Computed values

formula & symmetry & case & observed & method & remark & result \\
\hline
BaBe$_{2}$P$_{2}$ & I4/mmm & - & - & the RPA on the bulk modulus (on r2SCAN's orbitals) & - & B$_{0}$ (RPA) 72 GPa \\
Fe$_{3}$Co$_{4}$In & P4/mmm & - & - & DFT (r2SCAN) & - & atomic volume 12.3 Å³/atom \\
DyAg2Al2 & P4/nmm & (001) surface & - & DFT (r2SCAN) & - & E$_{vac}$ − E$_{F}$ 4.06 eV \\
Rb$_{2}$As$_{3}$ & Fmmm & - & - & AFQMC on cohesion (against r2SCAN) & - & AFQMC correction to E$_{coh}$ -0.01 eV per atom \\
AgMg$_{2}$InTe$_{4}$ & I$\bar{4}$2m & - & - & DFT (r2SCAN) & - & shear modulus 14 GPa; modulus of elasticity 36 GPa \\
Na2Ti3O7-type lithium trititanate & - & - & - & DFT (r2SCAN) & - & atomic volume 10.9 Å³/atom \\
ScPt2In & Fm-3m & - & - & r2SCAN+rVV10 & - & shear modulus 28.6 GPa; modulus of elasticity 81.1 GPa \\
Bi$_{2}$Sn$_{3}$Se$_{6}$ & Cmcm & - & - & hybrid DFT (HSE06) & - & computed band gap E$_{g}$ 0.37 eV \\
Sm$_{2}$WN$_{4}$ & Fddd & - & - & hybrid DFT (HSE06) & 4f levels left out & computed band gap E$_{g}$ 2.15 eV \\
Al$_{11}$O$_{15}$N & P1 & (001)-oriented surface & - & r2SCAN+rVV10 & may be polar & specific surface energy 1.93 J m⁻² \\
PbNiF$_{6}$ & R$\bar{3}$ & - & - & r2SCAN+U & - & net spin moment 0.00 μB/atom \\
YAlSe$_{3}$ & Pm & light: 520, lifetime: 1, gap: HSE06, bands: semilocal, shift: -0.23 & - & a photovoltaic cell's simulation (drift-diffusion from r2SCAN+rVV10 and HSE06, with an input set by hand) & with an input set by hand & PCE under a 520 nm laser 53.5 %; open-circuit voltage (V$_{OC}$) at a laser wavelength of 520 nm 1.65 V; short-circuit current density J$_{sc}$ normalized to laser irradiance at 520 nm 406 mA/W; fill factor under 520 nm laser illumination 80 % \\
CaAs$_{3}$ & P$\bar{1}$ & (01$\bar{1}$)-oriented surface & - & r2SCAN+rVV10 & - & specific surface energy 0.76 J m⁻² \\
diamond cubic silicon & Fd$\bar{3}$m & (100)-oriented surface & surface energy = 1.36 J/m² (diamond, single crystal, (100) face) & DFT (r2SCAN) & - & specific surface energy 1.49 J m⁻² \\
Ti2Ni3Zn & P-3m1 & - & - & DFT (r2SCAN) & the magnetic order is undecided & net spin moment 0.00 μB/atom \\
AlSiCN & Pmm2 & (100)-oriented surface & - & r2SCAN+rVV10 & - & specific surface energy 2.63 J m⁻² \\